First-principles data

- SnHf2Ca3N6 [C2/m, monoclinic]: DD-r²SCANH calculated band gap 2.31 eV
- Co4Pt5Zn [P4/mmm], (110) surface, 3.8 Å film: r2SCAN calculated band gap 0.00 eV
- (100) AgLi2NaI4 surface [I-42m, tetragonal], d_slab = 9.9 Å: HSE06 calculated band gap 3.50 eV
- SrCa3Ge2 [Pmc21]: B3PW91 calculated band gap 1.26 eV
- CoFe3Ni8 [Fmmm]: HSE06 calculated band gap 0.00 eV
- (100) BiZrHf surface [Pnma, orthorhombic], d_slab = 11.2 Å: r2SCAN calculated band gap 0.00 eV
- InSc2N, thin film exposing the (10-10) face, film thickness ~14 Å, plane indexed on the ordered lattice, Tl replacing the outermost In atoms: HSE06 calculated band gap 0.00 eV
- CuYSi [P-6m2, hexagonal]: r2SCAN calculated band gap 0.00 eV
- (110) InCuPdHf surface [F-43m, cubic], d_slab = 13.6 Å: PBEsol calculated band gap 0.00 eV
- Mg3Au2Zn [P4/mmm], (110) surface, 11.7 Å film: r2SCAN calculated band gap 0.00 eV
- Al4AsSb3 [P3m1], (11-20) surface, 10.6 Å film: HSE06 calculated band gap 1.67 eV
- BaAu2SiSe4 [I222]: HSE06 calculated band gap 1.65 eV
- Pt4S3Se3Te2 [Cm], sheet, 1 layer: HISS+SOC calculated band gap 0.46 eV
- Li2RuBr6 [P-31m], sheet, 1 layer: LDA calculated band gap 0.00 eV
- (111) Ir3Cr surface [Pm-3m, cubic], d_slab = 4.4 Å: mBEEF calculated band gap 0.00 eV
- (010) PdPtLa2Mg4 surface [Amm2, orthorhombic], d_slab = 10.7 Å: HISS calculated band gap 0.00 eV
- (11-20) PtCo2Te6 surface [P-31m, trigonal], d_slab = 13.4 Å: HSE03 calculated band gap 0.00 eV
- Cs4Sb2O5 [Cm]: HSE06 calculated band gap 3.84 eV
- (100) GaSrN surface [P4/nmm, tetragonal], d_slab = 3.8 Å: HSE06 calculated band gap 1.32 eV
- (110) ZnBa3N2O surface [P4/mmm, tetragonal], d_slab = 11.5 Å: PBEsol calculated band gap 0.36 eV
- (001) Zn3Y surface [Pnma, orthorhombic], d_slab = 14.9 Å: HSE06 calculated band gap 0.00 eV
- TaW2Mo [F-43m], (110) surface, 9.0 Å film: HSE06 calculated band gap 0.00 eV
- BiCuBa [P-6m2, hexagonal]: HISS (remark: doubtful) calculated band gap 0.37 eV
- (11-20) GaZnAg surface [P3m1, trigonal], d_slab = 5.8 Å: r2SCAN calculated band gap 0.00 eV
- (010) BiAuMgTe3 surface [P21/m, monoclinic], d_slab = 8.8 Å: TM calculated band gap 1.15 eV
- FeCo4 [I4/m], (101) surface, 7.6 Å film: TASK calculated band gap 0.00 eV
- (100) Pd2Ta surface [Immm, orthorhombic], d_slab = 4.3 Å: HISS+SOC calculated band gap 0.00 eV
- V2Sn3Te10 [C2/m]: HSE06 calculated band gap 0.00 eV
- ZrNb2Mo2 [Cmcm], (001) surface, 4.7 Å film: r2SCAN calculated band gap 0.00 eV
- InCaLiF6 [P3, trigonal]: TM calculated band gap 4.71 eV
- (10-11) CuAu3 surface [P63/mmc, hexagonal], d_slab = 10.1 Å: WC calculated band gap 0.00 eV [experiment: bulk CuAu3 (ordered L1_2, Pm-3m): band gap = 0 eV (metallic, no gap)]
- HgZn3Se4 [P3m1], (11-20) surface, 4.1 Å film: HSE06 calculated band gap 3.18 eV